Calculated properties

Compound & System & Method & Remark & ¹⁷O quadrupole coupling C_Q (eQV_zz/h) [MHz] & Electric field gradient asymmetry parameter \\
\hline
a-InGaZnO$_{4}$ (cooling rate 3 K/ps) & O atom (bonded to 1 In, 1 Ga and 2 Zn; to 1 In and 3 Zn without the defect; 3.42 Å from the defect) at interstitial H (charge -1; as a hydroxyl; nearest metals Zn at 2.5 Å, Zn at 2.6 Å, Ga at 2.7 Å, Zn at 2.8 Å and Ga at 3.2 Å) & r2SCAN & such values missed their lab check; a learned potential made the glass; metals trap two of the electrons, and in HSE06 such forms are almost never as stable as charge +1; includes a lasting rearrangement of the glass & -2.17 & 0.81 \\